LDA gives monoclinic (P21/c) ZrO2 with Ti on 6.25% of the cation sites (clamped to the polar phase's (111) plane at +3% biaxial strain, in its own lowest orientation, one quasi-random Zr30Ti2O64 cell) (remark: not checked against measurements; the polar phase is strongly distorted) a total energy difference with respect to the Pca2_1 ferroelectric film of -44.1 meV per formula unit.
r2SCAN+rVV10 predicts that La-substituted Pbca Hf0.5Zr0.5O2 (antipolar orthorhombic), La/(all cations) = 6.25%, compensating O vacancy site fraction = 1.56% (-2% biaxial strain relative to the polar phase's (111) plane, lowest-energy orientation for this phase, one Hf15Zr15La2O63 SQS cell) (remark: not checked against measurements) has a total energy difference with respect to the Pca2_1 ferroelectric film of -7.3 meV per formula unit.
r2SCAN+rVV10 gives Sc-substituted Pbca Hf0.5Zr0.5O2 (antipolar orthorhombic), Sc/(all cations) = 6.25%, compensating O vacancy site fraction = 1.56% (0% biaxial strain relative to the polar phase's (001) plane, lowest-energy orientation for this phase, one Hf15Zr15Sc2O63 SQS cell) (remark: not checked against measurements) a total energy difference with respect to the Pca2_1 ferroelectric film of -12.2 meV per formula unit.
r2SCAN+rVV10 gives Ti-substituted Hf0.5Zr0.5O2 (monoclinic, P21/c) with a Ti cation fraction of 6.25% (-1% biaxial strain relative to the polar phase's (111) plane, lowest-energy orientation for this phase, one Hf15Zr15Ti2O64 SQS cell) (remark: not checked against measurements; the monoclinic phase is strongly distorted) a total energy difference with respect to the Pca2_1 ferroelectric film of 15.9 meV per formula unit.
PBEsol predicts that antipolar orthorhombic (Pbca) ZrO2 with Al on 6.25% of the cation sites and compensating vacancies on 1.56% of the O sites (clamped to the polar phase's (111) plane at 0% biaxial strain, in its own lowest orientation, one quasi-random Zr30Al2O63 cell) (remark: not checked against measurements) has a total energy difference with respect to the Pca2_1 ferroelectric film of 9.7 meV per formula unit.
HSE06 on r2SCAN+rVV10 geometries gives antipolar orthorhombic (Pbca) Hf0.5Zr0.5O2 with Si on 6.25% of the cation sites (clamped to the polar phase's (111) plane at -2% biaxial strain, in its own lowest orientation, one quasi-random Hf15Zr15Si2O64 cell) (remark: not checked against measurements) a total energy difference with respect to the Pca2_1 ferroelectric film of 16.0 meV per formula unit.
PBEsol gives Ge-substituted ZrO2 (monoclinic, P21/c) with a Ge cation fraction of 6.25% (-3% biaxial strain relative to the polar phase's (001) plane, lowest-energy orientation for this phase, one Zr30Ge2O64 SQS cell) (remark: not checked against measurements) a total energy difference with respect to the Pca2_1 ferroelectric film of -53.5 meV per formula unit.
PBEsol predicts that Mg-substituted Pbca HfO2 (antipolar orthorhombic), Mg/(all cations) = 3.12%, compensating O vacancy site fraction = 1.56% (+2% biaxial strain relative to the polar phase's (111) plane, lowest-energy orientation for this phase, one Hf31MgO63 SQS cell) (remark: not checked against measurements) has a total energy difference with respect to the Pca2_1 ferroelectric film of -2.4 meV per formula unit.
HSE06 on r2SCAN+rVV10 geometries gives polar orthorhombic (Pca21) ZrO2 with Si on 6.25% of the cation sites (clamped to the polar phase's (111) plane at 0% biaxial strain, in its own lowest orientation, one quasi-random Zr30Si2O64 cell) (remark: not checked against measurements) a total energy difference with respect to the Pca2_1 ferroelectric film of 0.0 meV per formula unit.
PBEsol predicts that antipolar orthorhombic (Pbca) ZrO2 (clamped to the polar phase's (111) plane at +1% biaxial strain, in its own lowest orientation) (remark: not checked against measurements) has a total energy difference with respect to the Pca2_1 ferroelectric film of -6.4 meV per formula unit.
HSE06 on r2SCAN+rVV10 geometries predicts that Mg-substituted Pbca Hf0.5Zr0.5O2 (antipolar orthorhombic), Mg/(all cations) = 3.12%, compensating O vacancy site fraction = 1.56% (0% biaxial strain relative to the polar phase's (111) plane, lowest-energy orientation for this phase, one Zr16Hf15MgO63 SQS cell) (remark: not checked against measurements) has a total energy difference with respect to the Pca2_1 ferroelectric film of -6.6 meV per formula unit.
HSE06 on r2SCAN+rVV10 geometries gives Ba-substituted Pbca HfO2 (antipolar orthorhombic), Ba/(all cations) = 3.12%, compensating O vacancy site fraction = 1.56% (-2% biaxial strain relative to the polar phase's (001) plane, lowest-energy orientation for this phase, one Hf31BaO63 SQS cell) (remark: not checked against measurements) a total energy difference with respect to the Pca2_1 ferroelectric film of -56.5 meV per formula unit.